DFT results

Formula & Space group & Theory & Result \\
\hline
Rb2MnO4 & Pnma & r2SCAN+U & site moments (Mn) 0.82 μB \\
Ba$_2$GaBiO & P2$_1$/m, No. 11 & r2SCAN+rVV10 & gap slope with pressure -23.0 meV/GPa; calculated gap slope with log volume 0.81 eV; calculated least direct gap slope with log volume 1.03 eV; hydrostatic bulk modulus 35.4 GPa \\